With SG4, we obtain for the (101) ScMo2Al4 surface [I4/mmm, No. 139] (slab thickness = 16.5 Å) (remark: doubtful: it includes the strain energy of another functional's geometry) a surface formation energy of 2.05 J m-2.
Calculations on the (11-20) InBiTe2 surface [R-3m, No. 166] (slab thickness = 4.5 Å) with DFT-HSE06 yield a valence band maximum below the vacuum level of 4.68 eV.
Calculations on In replacing Zn in CaZn2Ga3 [P6/mmm, No. 191] (1 out of 12) with DFT-HSE06 yield a substitutional energy of 0.67 eV.
With WC, we obtain for the (110) Pd4Cu5 surface [I4/mmm, No. 139] (slab thickness = 11.3 Å) a density of states N(E) averaged over approximately EF ± 0.2 eV of 0.582 states/eV per atom.
With PET-OMat-S (machine-learned potential), we obtain for a neutral Ti-on-Nb antisite in ordered Hf0.5Ti1.5NbC3 [C2/m, No. 12] (vs. pure elements, 36 atoms/cell) an energy of formation of -0.53 eV.
With WC, we obtain for Zn substituting for Fe (11-fold site) in MgFe6P4 [P-6m2] (16.7% Zn) a density of states N(E) averaged over approximately EF ± 0.4 eV of 0.748 states/eV per atom, a spin polarization near EF of -22.11 %, a net magnetic moment of the simulation cell (spin only) of 1.642 μB and a highest spin magnetic moment among all atomic sites of 0.582 μB.
Calculations on gold difluoride (AuF2) [Cmce, No. 64] with vdW-DF3-opt2 yield a density of states N(E) averaged over approximately EF ± 0.4 eV of 0.437 states/eV per atom.
With DFT-HSE06, we obtain for a two-dimensional (2D) nanosheet of BaPb2C2O6F2 [R-3m, No. 166] (3 layers thick) a valence band maximum below the vacuum level of 5.95 eV.
With DFT-r2SCAN, we obtain for a neutral Cu interstitial in ScCu4Ga3O8 [P2/m, No. 10] (32 atoms per supercell) a maximum displacement of a host atom from its unrelaxed position of 0.305 Å.
Calculations on a neutral Sb-on-Bi antisite in Cs4Cu2SbBi [Amm2, No. 38] (32 atoms per supercell) with DFT-r2SCAN yield a calculated maximum gap around the Fermi energy of 1.353 eV and a calculated ε(lowest unoccupied) − ε(highest occupied) of 1.353 eV.
With BEEF-vdW, we obtain for Co substituting for Al (next to 1 N) in In6Al2N5P3 [P1] (1 in 4) a density of states N(E) averaged over approximately EF ± 0.4 eV of 0.139 states/eV per atom.
With PET-OMAD-S (machine-learned potential), we obtain for Zn substituting for In in Ba4In2O [I41/amd] (1 in 8) a substitutional energy of 0.95 eV.
With DFT-r2SCAN, we obtain for the (11-20) Ti2InN MAX phase surface (slab thickness = 4.6 Å) a nearest-neighbor distance averaged over all atoms of 2.212 Å, a slab thickness between the outermost nuclei of 3.288 Å and a min. internuclear distance of 1.932 Å.
With DFT-HSE06, we obtain for the (010) Sc2HfPd3Ge3 surface [Amm2, No. 38] (slab thickness = 11.6 Å) a density of states N(E) averaged over approximately EF ± 0.2 eV of 0.316 states/eV per atom.
Calculations on a neutral O vacancy (3-fold site) in K3AlO3 [C2/m, No. 12] (vs. pure elements, 28 atoms/cell) with r2SCAN+rVV10 yield an energy of formation of 6.47 eV.
Calculations on Y replacing Sc in Sc6TeO12 [R-3, No. 148] (1 out of 12) with TPSSh yield a calculated maximum gap around the Fermi energy of 4.866 eV and a calculated ε(lowest unoccupied) − ε(highest occupied) of 4.866 eV.